According to r²SCAN, barium bromate (Ba(BrO3)2) [Fdd2, orthorhombic] has a mean Bader effective charge QB of Ba of 1.72 e, a mean Bader effective charge QB of Br of 2.14 e and a mean Bader effective charge QB of O of -1.00 e.

At the r²SCAN level, intermetallic HfNiRhZn [F-43m, cubic] shows a mean Bader effective charge QB of Hf of 1.66 e, a mean Bader effective charge QB of Ni of -0.58 e, a mean Bader effective charge QB of Rh of -1.22 e and a mean Bader effective charge QB of Zn of 0.14 e.

At the r2SCAN+U+rVV10 level, cesium calcium manganese chloride (Cs2CaMnCl6) [Fm-3m, cubic] shows a mean Bader effective charge QB of Cs of 0.88 e, a mean Bader effective charge QB of Ca of 1.58 e, a mean Bader effective charge QB of Mn of 1.48 e and a mean Bader effective charge QB of Cl of -0.80 e.

According to r2SCAN+rVV10, GaAtCl [C2/m, monoclinic] has a mean Bader effective charge QB of Ga of 0.82 e, a mean Bader effective charge QB of At of -0.22 e and a mean Bader effective charge QB of Cl of -0.61 e.

At the r²SCAN level, TaNbGaC [P-3m1] shows a mean Bader effective charge QB of Ta of 1.34 e, a mean Bader effective charge QB of Nb of 1.27 e, a mean Bader effective charge QB of Ga of -0.68 e and a mean Bader effective charge QB of C of -1.94 e.

At the r2SCAN+rVV10 level, Tl3YNp2Se6 [C2/m] shows a mean Bader effective charge QB of Tl of 0.56 e, a mean Bader effective charge QB of Y of 1.94 e, a mean Bader effective charge QB of Np of 1.78 e and a mean Bader effective charge QB of Se of -1.20 e.

At the r²SCAN level, silver indium oxide (Ag5In2O6) [P-31m, trigonal] shows a mean Bader effective charge QB of Ag of 0.58 e, a mean Bader effective charge QB of In of 1.97 e and a mean Bader effective charge QB of O of -1.14 e.

According to r²SCAN, perovskite-type SmRh3B has a mean Bader effective charge QB of Sm of 1.60 e, a mean Bader effective charge QB of Rh of -0.50 e and a mean Bader effective charge QB of B of -0.09 e.

According to r2SCAN+rVV10, K3Nb2AsSe11 [Cc, monoclinic] has a mean Bader effective charge QB of K of 0.84 e, a mean Bader effective charge QB of Nb of 1.72 e, a mean Bader effective charge QB of As of 0.44 e and a mean Bader effective charge QB of Se of -0.58 e.

According to r2SCAN+rVV10, thallium strontium indium bromide (TlSrIn2Br5) [Cmc2_1, orthorhombic] has a mean Bader effective charge QB of Tl of 0.66 e, a mean Bader effective charge QB of Sr of 1.58 e, a mean Bader effective charge QB of In of 0.73 e and a mean Bader effective charge QB of Br of -0.74 e.

According to r²SCAN, GdS2 [P21/c] has a mean Bader effective charge QB of Gd of 1.93 e and a mean Bader effective charge QB of S of -0.97 e.

At the r²SCAN level, sodium uranium sulfide (Na5US5) [C2/m, monoclinic] shows a mean Bader effective charge QB of Na of 0.86 e, a mean Bader effective charge QB of U of 2.21 e and a mean Bader effective charge QB of S of -1.30 e.

At the r2SCAN+rVV10 level, intermetallic Ba8PdAu3 [R-3m, rhombohedral] shows a mean Bader effective charge QB of Ba of 0.83 e, a mean Bader effective charge QB of Pd of -1.69 e and a mean Bader effective charge QB of Au of -1.62 e.

At the r²SCAN level, intermetallic SrCu2GaAl [P4/nmm, tetragonal] shows a mean Bader effective charge QB of Sr of 1.36 e, a mean Bader effective charge QB of Cu of -1.05 e, a mean Bader effective charge QB of Ga of -0.15 e and a mean Bader effective charge QB of Al of 0.89 e.

According to r2SCAN+rVV10, cesium silver uranium selenide (CsAgUSe3) [Cmcm, orthorhombic] has a mean Bader effective charge QB of Cs of 0.80 e, a mean Bader effective charge QB of Ag of 0.17 e, a mean Bader effective charge QB of U of 1.97 e and a mean Bader effective charge QB of Se of -0.98 e.

According to r²SCAN, intermetallic TaW6Mo5 [Immm, orthorhombic] has a mean Bader effective charge QB of Ta of 0.71 e, a mean Bader effective charge QB of W of -0.17 e and a mean Bader effective charge QB of Mo of 0.07 e.

At the r²SCAN level, intermetallic Ba2Au3ZnGa4 [P-4m2, tetragonal] shows a mean Bader effective charge QB of Ba of 1.29 e, a mean Bader effective charge QB of Au of -1.08 e, a mean Bader effective charge QB of Zn of -0.10 e and a mean Bader effective charge QB of Ga of 0.18 e.

According to r2SCAN+rVV10, rubidium thallium strontium iodide (RbTlSr2I6) [R3, rhombohedral] has a mean Bader effective charge QB of Rb of 0.84 e, a mean Bader effective charge QB of Tl of 0.63 e, a mean Bader effective charge QB of Sr of 1.55 e and a mean Bader effective charge QB of I of -0.76 e.

According to r²SCAN, intermetallic Mg3AgAu2 [P4/mmm, tetragonal] has a mean Bader effective charge QB of Mg of 1.60 e, a mean Bader effective charge QB of Ag of -1.36 e and a mean Bader effective charge QB of Au of -1.72 e.

According to r2SCAN+U+rVV10, mercury nickel bromide (HgNi5Br12) [C2/m, monoclinic] has a mean Bader effective charge QB of Hg of 0.76 e, a mean Bader effective charge QB of Ni of 1.01 e and a mean Bader effective charge QB of Br of -0.49 e.

At the r²SCAN level, intermetallic Sc6Mg2Co [Amm2, orthorhombic] shows a mean Bader effective charge QB of Sc of 0.88 e, a mean Bader effective charge QB of Mg of -0.93 e and a mean Bader effective charge QB of Co of -2.93 e.

At the r²SCAN level, intermetallic Y2AgAl3 [Fmmm, orthorhombic] shows a mean Bader effective charge QB of Y of 1.56 e, a mean Bader effective charge QB of Ag of -1.76 e and a mean Bader effective charge QB of Al of -0.46 e.

According to r²SCAN, nickel titanium sulfide (NiTi4S8) [R-3m, rhombohedral] has a mean Bader effective charge QB of Ni of 0.89 e, a mean Bader effective charge QB of Ti of 1.80 e and a mean Bader effective charge QB of S of -1.01 e.

At the r2SCAN+rVV10 level, silver iridium fluoride (Ag2IrF8) [C2/m, monoclinic] shows a mean Bader effective charge QB of Ag of 1.13 e, a mean Bader effective charge QB of Ir of 2.45 e and a mean Bader effective charge QB of F of -0.59 e.